Computed values

With r²SCAN, we obtain for orthorhombic NbNi2 (space group Cmcm) ((001) plane strained biaxially by +1.6%, remaining dimensions unchanged) a near-Fermi-level density of states (DOS, window half-width ≈ 0.2 eV) of 0.584 states/eV per atom, an energy relative to the unstrained structure of 10.24 meV/atom and an average of the two in-plane principal stresses (tension taken as positive) of 7.507 GPa.

Calculations on cubic AgYScAl (space group F-43m) (at the lattice parameters of MgYScAl) with rSCAN yield a near-Fermi-level density of states (DOS, window half-width ≈ 0.2 eV) of 0.656 states/eV per atom and an avg. Fermi velocity v_F of 3.291 10⁵ m/s.

With LAK, we obtain for cubic IrRhZnAl (space group F-43m) ((110)-plane biaxial strain: -0.8%) a near-Fermi-level density of states (DOS, window half-width ≈ 0.2 eV) of 0.229 states/eV per atom and an avg. Fermi velocity v_F of 9.956 10⁵ m/s.

With LDA, we obtain for rhombohedral La2CoSn (space group R3m) ((11-20)-plane biaxial strain: +0.8%) a near-Fermi-level density of states (DOS, window half-width ≈ 0.2 eV) of 0.927 states/eV per atom, an avg. Fermi velocity v_F of 2.418 10⁵ m/s, an energy relative to the unstrained structure of 0.588 meV/atom and an average of the two in-plane principal stresses (tension taken as positive) of 0.417 GPa.